Relaxed structures from a DFT study of Ir on Al's site at the 1/2⟨110⟩ 60° dislocation in Al (Fm-3m)

They can include metastable forms and reference structures, such as a clean host or a free molecule. Learned potentials proposed many of the starting structures, and made any amorphous part.

The defect in the dipole's cell (Al629Ir), relaxed in PBEsol with the first 423 atoms held:
630
Lattice="43.3893 0 -0.7098 1.2841 27.7781 0.7352 0 0 8.5178" pbc="T T T"
Al 42.283 10.453 -0.291
Al 39.009 12.646 -0.262
Al 30.989 0.85 -0.162
Al 27.617 3.15 -0.191
Al 22.583 3.271 -0.233
Al 24.313 5.518 -0.17
Al 40.767 8.048 -0.192
Al 37.442 10.248 -0.186
Al 34.174 12.468 -0.155
Al 36.067 0.99 -0.058
Al 32.639 3.179 -0.118
Al 37.671 3.33 -0.068
Al 29.294 5.449 -0.14
Al 34.268 5.519 -0.109
Al 39.254 5.678 -0.104
Al 26.018 7.792 -0.125
Al 30.944 7.769 -0.119
Al 21.109 7.94 -0.125
Al 35.867 7.873 -0.133
Al 32.569 10.109 -0.125
Al 41.154 1.187 -0.003
Al 42.734 3.523 -0.03
Al 2.209 8.272 0.344
Al 3.698 10.674 0.251
Al 0.896 5.864 0.652
Al 35.736 26.431 0.666
Al 2.873 1.386 0.794
Al 4.491 3.717 0.83
Al 37.713 21.954 0.808
Al 39.265 24.295 0.781
Al 44.328 24.488 0.819
Al 40.845 26.63 0.753
Al 41.233 19.77 0.943
Al 42.745 22.14 0.854
Al 8.019 1.49 0.991
Al 42.991 15.171 1.014
Al 39.718 17.365 1.043
Al 13.153 1.408 1.09
Al 9.747 3.768 1.118
Al 6.125 5.994 1.135
Al 41.42 12.756 1.096
Al 38.171 14.949 1.142
Al 36.403 19.545 1.119
Al 25.104 3.194 1.203
Al 20.053 3.373 1.179
Al 14.944 3.61 1.175
Al 21.814 5.596 1.242
Al 43.195 8.152 1.166
Al 39.868 10.345 1.187
Al 36.594 12.546 1.214
Al 33.527 0.907 1.316
Al 30.129 3.143 1.265
Al 35.153 3.246 1.332
Al 26.805 5.466 1.262
Al 31.78 5.468 1.298
Al 36.758 5.592 1.316
Al 16.768 5.804 1.251
Al 41.759 5.77 1.322
Al 11.492 6.012 1.274
Al 28.48 7.762 1.299
Al 33.406 7.808 1.298
Al 23.559 7.853 1.292
Al 18.676 8.045 1.302
Al 38.322 7.954 1.264
Al 13.914 8.303 1.338
Al 35.008 10.167 1.269
Al 38.609 1.086 1.392
Al 40.196 3.424 1.367
Al 9.278 8.399 1.398
Al 15.6 10.571 1.396
Al 10.841 10.766 1.463
Al 12.485 13.056 1.479
Al 9.285 15.421 1.545
Al 2.543 26.828 1.519
Al 4.59 8.361 1.597
Al 6.091 10.733 1.584
Al 7.673 13.087 1.55
Al 4.438 15.35 1.617
Al 1.169 17.57 1.647
Al 6.042 17.709 1.586
Al 10.927 17.733 1.557
Al 2.744 19.945 1.594
Al 12.593 20.028 1.586
Al 7.667 20.05 1.58
Al 4.342 22.299 1.57
Al 9.317 22.37 1.6
Al 5.97 24.639 1.578
Al 7.621 26.969 1.622
Al 2.851 12.971 1.67
Al 10.992 24.67 1.651
Al 12.698 26.944 1.728
Al 1.298 10.569 1.763
Al 1.9 3.621 2.147
Al 38.295 26.529 2.14
Al 0.314 1.288 2.159
Al 3.465 5.945 2.217
Al 36.709 24.197 2.152
Al 41.802 24.394 2.223
Al 43.389 26.731 2.198
Al 5.437 1.463 2.298
Al 43.678 19.864 2.326
Al 40.24 22.048 2.268
Al 7.12 3.751 2.441
Al 43.83 12.869 2.449
Al 42.132 17.473 2.403
Al 38.805 19.665 2.425
Al 15.714 1.298 2.523
Al 10.59 1.477 2.476
Al 42.283 10.453 2.548
Al 40.58 15.061 2.495
Al 37.313 17.248 2.538
Al 27.617 3.15 2.649
Al 22.583 3.271 2.606
Al 17.508 3.488 2.596
Al 12.357 3.721 2.583
Al 40.767 8.048 2.648
Al 39.009 12.646 2.577
Al 35.76 14.847 2.631
Al 30.989 0.85 2.677
Al 32.639 3.179 2.722
Al 29.294 5.449 2.7
Al 24.312 5.518 2.669
Al 34.268 5.519 2.73
Al 19.304 5.694 2.663
Al 39.254 5.678 2.736
Al 14.176 5.92 2.684
Al 8.78 6.023 2.666
Al 26.018 7.792 2.714
Al 30.943 7.769 2.72
Al 21.109 7.94 2.714
Al 35.867 7.873 2.706
Al 16.274 8.166 2.736
Al 32.569 10.109 2.714
Al 37.442 10.248 2.653
Al 34.174 12.468 2.684
Al 36.067 0.99 2.781
Al 41.154 1.187 2.837
Al 37.671 3.33 2.771
Al 42.734 3.523 2.809
Al 11.592 8.408 2.785
Al 13.221 10.698 2.846
Al 6.946 8.365 2.88
Al 8.466 10.761 2.934
Al 14.886 12.964 2.875
Al 10.078 13.096 2.929
Al 11.711 15.399 2.942
Al 5.264 13.044 3.023
Al 6.861 15.402 2.995
Al 3.602 17.651 3.031
Al 8.484 17.739 2.988
Al 13.367 17.689 2.969
Al 5.204 20.01 3.003
Al 10.131 20.057 3.002
Al 1.852 22.226 2.984
Al 6.83 22.35 3.002
Al 11.806 22.353 3.037
Al 3.457 24.572 2.968
Al 8.481 24.676 3.034
Al 5.082 26.911 2.983
Al 3.698 10.674 3.091
Al 2.017 15.271 3.087
Al 13.506 24.626 3.097
Al 10.161 26.978 3.105
Al 2.209 8.272 3.184
Al 15.237 26.868 3.173
Al 0.896 5.864 3.491
Al 35.736 26.431 3.505
Al 2.873 1.386 3.633
Al 37.713 21.954 3.647
Al 39.265 24.295 3.62
Al 40.845 26.63 3.592
Al 4.491 3.717 3.669
Al 42.745 22.14 3.694
Al 44.328 24.488 3.658
Al 8.019 1.49 3.83
Al 41.233 19.77 3.782
Al 13.153 1.408 3.929
Al 41.42 12.756 3.935
Al 42.991 15.171 3.853
Al 39.718 17.365 3.882
Al 25.104 3.194 4.042
Al 20.053 3.373 4.018
Al 14.944 3.61 4.014
Al 9.747 3.768 3.958
Al 6.125 5.994 3.974
Al 43.195 8.152 4.005
Al 39.868 10.345 4.027
Al 38.171 14.949 3.981
Al 36.403 19.545 3.958
Al 30.129 3.143 4.105
Al 26.805 5.466 4.102
Al 31.78 5.468 4.137
Al 21.814 5.596 4.082
Al 16.768 5.804 4.09
Al 11.492 6.012 4.114
Al 28.48 7.762 4.138
Al 33.406 7.808 4.137
Al 23.559 7.853 4.131
Al 18.676 8.045 4.142
Al 38.322 7.954 4.104
Al 35.008 10.167 4.108
Al 36.594 12.546 4.053
Al 33.527 0.907 4.155
Al 38.609 1.086 4.231
Al 35.153 3.246 4.171
Al 40.196 3.424 4.206
Al 36.758 5.592 4.155
Al 41.759 5.77 4.161
Al 13.914 8.303 4.177
Al 9.278 8.399 4.238
Al 15.6 10.571 4.235
Al 10.841 10.766 4.302
Al 12.485 13.056 4.318
Al 4.59 8.361 4.436
Al 6.091 10.733 4.423
Al 7.673 13.087 4.389
Al 9.285 15.421 4.384
Al 6.042 17.709 4.425
Al 10.927 17.733 4.397
Al 2.744 19.945 4.433
Al 12.593 20.028 4.425
Al 7.667 20.05 4.419
Al 4.342 22.299 4.409
Al 9.317 22.37 4.44
Al 5.97 24.639 4.417
Al 2.543 26.828 4.358
Al 2.851 12.971 4.509
Al 4.438 15.35 4.456
Al 1.169 17.57 4.487
Al 10.992 24.67 4.49
Al 7.621 26.969 4.461
Al 1.298 10.569 4.602
Al 12.698 26.944 4.567
Al 0.314 1.288 4.998
Al 1.9 3.621 4.986
Al 36.709 24.197 4.991
Al 38.295 26.529 4.98
Al 43.389 26.731 5.037
Al 5.437 1.463 5.137
Al 3.465 5.945 5.056
Al 40.24 22.048 5.107
Al 41.802 24.394 5.062
Al 42.132 17.473 5.243
Al 43.678 19.864 5.165
Al 10.59 1.477 5.316
Al 7.12 3.751 5.281
Al 43.83 12.869 5.289
Al 40.58 15.061 5.334
Al 38.805 19.665 5.265
Al 15.714 1.298 5.362
Al 22.583 3.271 5.445
Al 17.508 3.488 5.436
Al 12.357 3.721 5.422
Al 42.283 10.453 5.387
Al 39.009 12.646 5.417
Al 37.313 17.248 5.377
Al 30.989 0.85 5.516
Al 27.617 3.15 5.488
Al 29.294 5.449 5.539
Al 24.312 5.518 5.508
Al 19.304 5.694 5.502
Al 14.176 5.92 5.523
Al 8.78 6.023 5.506
Al 35.867 7.873 5.545
Al 40.767 8.048 5.487
Al 37.442 10.248 5.493
Al 34.174 12.468 5.523
Al 35.76 14.847 5.471
Al 36.067 0.99 5.62
Al 32.639 3.179 5.561
Al 37.671 3.33 5.61
Al 42.734 3.523 5.648
Al 34.268 5.519 5.57
Al 39.254 5.678 5.575
Al 26.018 7.792 5.553
Al 30.944 7.769 5.56
Al 21.109 7.94 5.553
Al 16.274 8.166 5.576
Al 11.592 8.408 5.624
Al 32.569 10.109 5.554
Al 41.154 1.187 5.676
Al 6.946 8.365 5.72
Al 13.221 10.698 5.685
Al 14.886 12.964 5.714
Al 8.466 10.761 5.773
Al 10.078 13.096 5.768
Al 6.861 15.402 5.835
Al 11.711 15.399 5.781
Al 8.484 17.739 5.827
Al 13.367 17.689 5.809
Al 5.204 20.01 5.842
Al 10.131 20.057 5.841
Al 1.852 22.226 5.823
Al 6.83 22.35 5.841
Al 3.457 24.572 5.807
Al 5.082 26.911 5.823
Al 3.698 10.674 5.93
Al 5.264 13.044 5.863
Al 2.017 15.271 5.926
Al 3.602 17.651 5.871
Al 11.806 22.353 5.877
Al 13.506 24.626 5.936
Al 8.481 24.676 5.873
Al 10.161 26.978 5.945
Al 2.209 8.272 6.023
Al 15.237 26.868 6.012
Al 0.896 5.864 6.33
Al 35.736 26.431 6.344
Al 40.845 26.63 6.432
Al 2.873 1.386 6.472
Al 4.491 3.717 6.508
Al 37.713 21.954 6.486
Al 42.745 22.14 6.533
Al 39.265 24.295 6.459
Al 44.328 24.488 6.497
Al 41.233 19.77 6.622
Al 8.019 1.49 6.669
Al 42.991 15.171 6.692
Al 39.718 17.365 6.722
Al 13.153 1.408 6.769
Al 9.747 3.768 6.797
Al 6.125 5.994 6.814
Al 43.195 8.152 6.845
Al 41.42 12.756 6.775
Al 38.171 14.949 6.82
Al 36.403 19.545 6.797
Al 30.129 3.143 6.944
Al 25.104 3.194 6.882
Al 20.053 3.373 6.858
Al 14.944 3.61 6.853
Al 26.805 5.466 6.941
Al 21.814 5.596 6.921
Al 16.768 5.804 6.929
Al 38.322 7.954 6.943
Al 35.008 10.167 6.948
Al 39.868 10.345 6.866
Al 36.594 12.546 6.893
Al 33.527 0.907 6.995
Al 35.153 3.246 7.01
Al 40.196 3.424 7.046
Al 31.78 5.468 6.976
Al 36.758 5.592 6.995
Al 41.759 5.77 7
Al 11.493 6.012 6.953
Al 28.48 7.762 6.977
Al 33.406 7.808 6.976
Al 23.559 7.853 6.971
Al 18.676 8.045 6.981
Al 13.914 8.303 7.016
Al 38.609 1.086 7.071
Al 9.278 8.399 7.077
Al 15.6 10.571 7.074
Al 10.841 10.766 7.142
Al 7.673 13.087 7.228
Al 12.485 13.056 7.157
Al 9.285 15.421 7.223
Al 10.927 17.733 7.236
Al 4.342 22.299 7.248
Al 2.543 26.828 7.197
Al 4.59 8.361 7.275
Al 6.091 10.733 7.262
Al 2.851 12.971 7.348
Al 4.438 15.35 7.295
Al 1.169 17.57 7.326
Al 6.042 17.709 7.265
Al 2.744 19.945 7.273
Al 12.593 20.028 7.264
Al 7.667 20.05 7.258
Al 9.317 22.37 7.279
Al 5.97 24.639 7.256
Al 10.992 24.67 7.33
Al 7.621 26.969 7.301
Al 1.298 10.569 7.442
Al 12.698 26.944 7.406
Al 0.314 1.288 7.838
Al 1.9 3.621 7.826
Al 36.709 24.197 7.831
Al 38.295 26.529 7.819
Al 3.465 5.945 7.895
Al 40.24 22.048 7.947
Al 41.802 24.394 7.901
Al 43.389 26.731 7.876
Al 5.437 1.463 7.977
Al 43.678 19.864 8.005
Al 7.12 3.751 8.12
Al 43.83 12.869 8.128
Al 42.132 17.473 8.082
Al 38.805 19.665 8.104
Al 15.714 1.298 8.202
Al 10.59 1.477 8.155
Al 40.58 15.061 8.174
Al 37.313 17.248 8.217
Al 17.508 3.488 8.275
Al 12.357 3.721 8.262
Al 19.304 5.694 8.341
Al 8.78 6.023 8.345
Al 35.76 14.847 8.31
Al 14.176 5.92 8.362
Al 16.274 8.166 8.415
Al 11.592 8.408 8.464
Al 13.221 10.698 8.524
Al 6.946 8.365 8.559
Al 8.466 10.761 8.613
Al 14.886 12.964 8.553
Al 10.078 13.096 8.607
Al 11.711 15.399 8.621
Al 13.367 17.689 8.648
Al 3.457 24.572 8.647
Al 5.264 13.044 8.702
Al 6.861 15.402 8.674
Al 3.602 17.651 8.71
Al 8.484 17.739 8.667
Al 5.204 20.01 8.681
Al 10.131 20.057 8.68
Al 1.852 22.226 8.663
Al 6.83 22.35 8.681
Al 11.806 22.353 8.716
Al 8.481 24.676 8.713
Al 5.082 26.911 8.662
Al 2.017 15.271 8.766
Al 13.506 24.626 8.776
Al 10.161 26.978 8.784
Al 15.237 26.868 8.852
Al 25.907 0.869 -0.259
Al 20.838 1.046 -0.301
Al 27.686 10.086 -0.096
Al 22.814 10.206 -0.082
Al 29.322 12.408 -0.084
Al 30.936 14.741 -0.089
Al 24.482 12.501 -0.044
Al 26.121 14.789 -0.016
Al 29.256 19.459 0.068
Al 27.384 21.869 0.191
Al 23.717 24.1 0.292
Al 32.519 21.824 0.368
Al 28.953 24.101 0.382
Al 25.466 26.372 0.377
Al 30.621 26.352 0.494
Al 34.128 24.105 0.64
Al 23.38 0.943 1.13
Al 18.281 1.172 1.109
Al 28.444 0.843 1.205
Al 34.907 17.146 1.207
Al 25.244 10.13 1.328
Al 30.127 10.084 1.312
Al 31.748 12.422 1.304
Al 33.344 14.781 1.277
Al 20.393 10.316 1.351
Al 26.899 12.423 1.355
Al 22.076 12.583 1.391
Al 17.279 12.843 1.432
Al 28.531 14.733 1.369
Al 23.724 14.886 1.423
Al 30.13 17.075 1.36
Al 25.369 17.152 1.423
Al 31.628 19.456 1.417
Al 18.935 15.12 1.467
Al 14.129 15.334 1.505
Al 20.636 17.396 1.509
Al 15.798 17.612 1.538
Al 26.889 19.489 1.453
Al 22.375 19.655 1.512
Al 24.536 21.732 1.538
Al 17.506 19.883 1.584
Al 19.308 22.133 1.64
Al 14.301 22.305 1.632
Al 29.92 21.818 1.676
Al 26.274 24.053 1.716
Al 21.125 24.32 1.708
Al 16.032 24.55 1.694
Al 28.021 26.339 1.841
Al 22.926 26.488 1.778
Al 17.793 26.761 1.766
Al 31.525 24.086 1.901
Al 33.186 26.365 2.011
Al 35.151 21.871 2.096
Al 20.841 1.043 2.537
Al 25.911 0.872 2.58
Al 27.684 10.092 2.743
Al 30.93 14.744 2.749
Al 32.501 17.095 2.716
Al 34.005 19.456 2.696
Al 22.811 10.206 2.76
Al 17.987 10.435 2.79
Al 29.32 12.408 2.757
Al 24.481 12.481 2.79
Al 19.669 12.703 2.829
Al 26.125 14.763 2.814
Al 27.726 17.102 2.806
Al 21.317 14.958 2.868
Al 16.537 15.236 2.907
Al 22.973 17.191 2.923
Al 18.215 17.512 2.944
Al 24.637 19.406 2.909
Al 29.256 19.453 2.898
Al 19.945 19.782 2.991
Al 15.054 19.97 3.007
Al 27.193 21.795 3.026
Al 21.918 21.978 3.028
Al 16.804 22.226 3.06
Al 23.712 24.151 3.129
Al 18.574 24.446 3.12
Al 32.51 21.823 3.21
Al 28.889 24.058 3.213
Al 25.471 26.392 3.215
Al 20.359 26.631 3.192
Al 30.601 26.336 3.334
Al 34.131 24.104 3.479
Al 18.282 1.172 3.948
Al 28.447 0.843 4.044
Al 23.377 0.938 3.969
Al 34.906 17.146 4.047
Al 31.749 12.423 4.142
Al 33.343 14.779 4.114
Al 25.246 10.135 4.17
Al 30.127 10.085 4.151
Al 20.39 10.31 4.191
Al 26.9 12.429 4.195
Al 22.07 12.575 4.232
Al 28.524 14.752 4.207
Al 30.109 17.077 4.196
Al 17.278 12.839 4.272
Al 23.721 14.829 4.269
Al 18.931 15.111 4.309
Al 14.132 15.336 4.345
Al 25.364 17.103 4.293
Al 20.601 17.376 4.349
Al 31.618 19.454 4.258
Al 15.801 17.615 4.38
Al 26.92 19.422 4.357
Al 22.344 19.619 4.395
Al 17.512 19.885 4.423
Al 24.506 21.793 4.436
Al 29.868 21.804 4.506
Al 19.335 22.128 4.474
Al 14.301 22.305 4.47
Al 21.136 24.306 4.542
Al 16.032 24.551 4.533
Al 26.267 24.065 4.555
Al 22.925 26.481 4.623
Al 17.793 26.761 4.605
Al 31.516 24.075 4.737
Al 28.023 26.332 4.679
Al 33.179 26.36 4.848
Al 35.155 21.868 4.935
Al 25.911 0.871 5.418
Al 20.841 1.042 5.378
Al 32.502 17.093 5.548
Al 34.005 19.454 5.534
Al 27.683 10.09 5.582
Al 22.812 10.203 5.599
Al 17.986 10.435 5.63
Al 29.322 12.409 5.591
Al 24.482 12.475 5.637
Al 30.929 14.745 5.588
Al 19.669 12.702 5.673
Al 26.127 14.757 5.663
Al 21.317 14.957 5.71
Al 16.537 15.237 5.747
Al 27.723 17.094 5.689
Al 22.978 17.193 5.724
Al 18.215 17.512 5.789
Al 24.634 19.426 5.837
Al 29.259 19.447 5.755
Al 19.94 19.783 5.839
Al 15.055 19.97 5.847
Al 27.188 21.797 5.862
Al 21.903 21.986 5.891
Al 16.806 22.225 5.894
Al 32.519 21.822 6.041
Al 23.716 24.139 5.983
Al 18.571 24.449 5.957
Al 20.361 26.633 6.025
Al 28.883 24.047 6.057
Al 25.471 26.386 6.057
Al 30.598 26.333 6.171
Al 34.135 24.103 6.317
Al 23.38 0.941 6.812
Al 18.283 1.171 6.788
Al 28.442 0.84 6.881
Al 34.906 17.147 6.885
Al 25.244 10.128 7.011
Al 30.128 10.084 6.99
Al 20.394 10.314 7.031
Al 26.899 12.419 7.038
Al 31.748 12.423 6.981
Al 28.53 14.733 7.05
Al 33.344 14.781 6.954
Al 30.128 17.072 7.035
Al 22.077 12.579 7.073
Al 17.28 12.844 7.112
Al 23.725 14.876 7.112
Al 31.631 19.45 7.096
Al 18.936 15.121 7.15
Al 14.129 15.334 7.183
Al 25.371 17.147 7.167
Al 20.639 17.398 7.187
Al 15.798 17.612 7.221
Al 26.894 19.484 7.263
Al 22.364 19.671 7.275
Al 17.506 19.883 7.265
Al 24.538 21.738 7.332
Al 29.946 21.814 7.337
Al 19.306 22.136 7.311
Al 14.301 22.305 7.309
Al 26.265 24.044 7.403
Al 21.12 24.327 7.376
Al 16.032 24.55 7.372
Al 17.793 26.763 7.444
Al 28.016 26.333 7.514
Al 22.93 26.481 7.466
Al 31.538 24.088 7.573
Al 33.19 26.366 7.687
Al 35.154 21.87 7.774
Al 32.505 17.092 8.391
Al 34.008 19.455 8.373
Al 17.987 10.438 8.469
Al 19.673 12.711 8.51
Al 21.327 14.975 8.547
Al 27.783 17.055 8.504
Al 16.539 15.241 8.585
Al 23.007 17.275 8.583
Al 18.233 17.517 8.626
Ir 24.615 19.369 8.613
Al 19.955 19.789 8.675
Al 15.051 19.971 8.687
Al 21.804 22.034 8.727
Al 16.804 22.226 8.736
Al 18.563 24.454 8.797
Al 20.359 26.631 8.867
